First-principles data

CuCo5S8 [F-43m] by PBEsol → electronic density of states near the Fermi level (within about 0.4 eV) 0.560 states/eV per atom
As<sub>12</sub>CrIr<sub>2</sub>LaMn [P-1, #2] by PBE → electronic density of states near the Fermi level (within about 0.4 eV) 0.248 states/eV per atom, largest local magnetic moment (spin contribution) 1.879 Bohr magnetons
Al<sub>3</sub>AsP<sub>5</sub>Sb<sub>3</sub> [Pmm2, #25], using the Ga<sub>3</sub>Al<sub>3</sub>P<sub>5</sub>As cell parameters by WC → electronic density of states near the Fermi level (within about 0.4 eV) 0.311 states/eV per atom
Cr<sub>2</sub>N<sub>8</sub>Ta<sub>5</sub>W [C2/m, #12] by r2SCAN → electronic density of states near the Fermi level (within about 0.4 eV) 0.427 states/eV per atom
AuF<sub>4</sub>K<sub>2</sub> [C2/m, #12], starting from the P2/c structure by PBEsol (remark: doubtful) → electronic density of states near the Fermi level (within about 0.4 eV) 0.347 states/eV per atom
CoGe<sub>2</sub>NiTi<sub>2</sub> [Pmn2<sub>1</sub>, #31] by PBE → electronic density of states near the Fermi level (within about 0.4 eV) 0.741 states/eV per atom
Li<sub>18</sub>Pb<sub>5</sub>Si<sub>3</sub> [P3m1, #156] by PBE → electronic density of states near the Fermi level (within about 0.4 eV) 0.230 states/eV per atom
GeNi<sub>2</sub>SiTi<sub>2</sub> [P2<sub>1</sub>/m, #11], (010)-plane biaxial strain: -1% by LDA (remark: doubtful: the average over energy may be far from the value at the Fermi level itself, and can even change the other way) → electronic density of states near the Fermi level (within about 0.4 eV) 0.509 states/eV per atom